crystal, symmetry, system, theory, calculated Eg [eV], measured
α-diplatinum silicide, -, uniaxial strain ε = +2% along [001], HSE06, 0.0, -
hexagonal tungsten silicide, -, "[11̄00] axis strained by +1%, remaining dimensions unchanged", HSE06, 0.4, "WSi2 (hexagonal, P6222): band gap 0.4 eV (film, resistivity vs temperature)"
B₂NP, #26, "under biaxial strain of -3.6% in the (100) plane, other dimensions fixed", HSE06, 1.6, -
Lu₂Pd₂Ge, #71, -, HSE06, 0.0, -
PbCdSe2, P4/nmm, -, HSE06, 0.6, -
MgZnTe2, Pmn21, -, PBEsol+D3(BJ), 1.6, -
YCu₂Sn, #225, -, r2SCAN-L, 0.0, -
CaLa₂InS, #123, -, BLYP+U, 0.0, -